Calculated properties

The reaction Si-H* + InEt3 → Si-InEt2* + C2H6 (ligand exchange on a hydrogen-ended surface) on Si(100)-2×1 slab with the dangling bond of every dimer atom saturated by one H (computational cell spanning 1.18 nm^2) was studied in transition-state theory on rev-vdW-DF2//r2SCAN+rVV10 (remark: not checked against measurements), where its log10 surface reaction rate constant (s⁻¹, from the adsorbed state, 100 °C) equals 1.4, its log10 surface reaction rate constant (s⁻¹, from the adsorbed state, 200 °C) equals 3.7, its log10 surface reaction rate constant (s⁻¹, from the adsorbed state, 300 °C) equals 5.2 and its log10 surface reaction rate constant (s⁻¹, from the adsorbed state, 400 °C) equals 6.3.
The etch step (*Ge)SiI3 → *GeI + SiI2(g) (SiI2 leaving) on Ge(111), with one H on each top Ge atom (1.25 nm² cell) was studied in transition-state theory on RPBE//r2SCAN+rVV10 (remark: r2SCAN+rVV10 missed its lab check on barriers), where its log10(k/s⁻¹) for barrier crossing at 25 °C equals -7.0, its log10(k/s⁻¹) for barrier crossing at 250 °C equals 1.6 and its log10(k/s⁻¹) for barrier crossing at 600 °C equals 6.2.
The reaction O-SiHMe2* + H2O → O-SiMe2(OH)* + H2 (co-reactant's ligand exchange; following O-H* + SiH2Me2 → O-SiHMe2* + H2; the grafted Si is bonded to one O of the surface) on α-cristobalite SiO₂(101) surface with 4.9 single silanol groups/nm² (computational cell spanning 1.63 nm^2) was studied in transition-state theory on HSE06-D3(BJ)//r2SCAN+rVV10 with a ωB97M-V cluster correction (remark: r2SCAN+rVV10 missed its lab check on barriers), where its log10 surface reaction rate constant (s⁻¹, from the adsorbed state, 300 °C) equals -3.5 and its log10 surface reaction rate constant (s⁻¹, from the adsorbed state, 400 °C) equals -1.5.
Within transition-state theory on rev-vdW-DF2//r2SCAN+rVV10, the reaction O-H* + Ti(NMe2)4 → O-Ti(NMe2)3* + HNMe2 (first ligand exchange) on hydroxylated monoclinic ZrO2(-111), with 2.3 terminal OH, 2.3 bridging OH and 2.3 H2O per nm² (1.33 nm² cell) (remark: r2SCAN+rVV10 missed its lab check on barriers; a barrierless path may exist; a lower path may exist) is found to have a log10 k_ads→TS (k in s⁻¹) at 100 °C of 11.7, a log10 k_ads→TS (k in s⁻¹) at 200 °C of 11.9, a log10 k_ads→TS (k in s⁻¹) at 300 °C of 12.0 and a log10 k_ads→TS (k in s⁻¹) at 400 °C of 12.1.